Simulation summary

SCAN+rVV10 gives LaY₃Te₄O₄ in C2 (remark: doubtful: it includes the strain energy of another functional's geometry) a mixing energy relative to LaTeO and YTeO in the Cmce structure of 6.262 meV atom⁻¹.